crystal	system	functional	remark	isotropic ¹⁷O hyperfine coupling [MHz]	principal ¹⁷O hyperfine value (smallest in size) [MHz]	principal ¹⁷O hyperfine value (middle in size) [MHz]	principal ¹⁷O hyperfine value (largest in size) [MHz]
amorphous InGaZnO4 of low density (5.24 g/cm³)	O atom (neighbours Ga at 1.82 Å (which has 3 O), Zn at 1.92 Å (4 O), In at 2.24 Å (6 O); 1.96 Å from the defect) at an O vacancy (charge +1; the missing O was bonded to 1 Ga and 2 Zn; nearest metals Ga at 1.5 Å, Zn at 1.8 Å, Zn at 2.1 Å, Zn at 3.4 Å and Ga at 3.6 Å)	LAK on r2SCAN geometries	not checked against measurements; a learned potential made the glass; this form is never the stable one in HSE06	-50.9	-38.1	-38.7	-76.0